First-principles data

At the r2SCAN level, an O atom (bonded to 1 In and 3 Zn; 2.88 Å from the defect) at an O vacancy holding one H (charge +1; as H on metal; the missing O was bonded to 3 Ga; nearest metals Ga at 1.6 Å, Ga at 2.1 Å, Ga at 2.7 Å, Ga at 2.8 Å and In at 3.3 Å) in amorphous InGaZnO4 quenched at 3 K/ps (remark: not checked against measurements; a learned potential made the glass; includes a lasting rearrangement of the glass; without the cell's charged background, about 0.2 eV higher per unit of positive charge; with the core hole its sign may differ) shows an initial-state contribution to the O 1s binding energy shift from the average over O atoms in the defect-free film of -0.09 eV and an initial-state chemical shift of the O 1s XPS binding energy from the same atom's defect-free value of -0.35 eV.